Calculated properties

Crystal	Space group	Functional	⟨σ_abs⟩/V over the 700–1350 nm band for a small sphere in H₂O [μm² per μm³]	⟨σ_abs⟩/V over the 400–700 nm band for a small sphere in H₂O [μm² per μm³]
trigonal Mo₂In₇C	P-3m1	r2SCAN meta-GGA	1.5	7.3
orthorhombic CoSbTe	Pmn2₁	r2SCAN meta-GGA	1.7	7.8
rhombohedral Y₅C₃	R-3m	r2SCAN+rVV10	5.8	18.5
cubic Li₂PtGe	F-43m	r2SCAN meta-GGA	1.9	46.9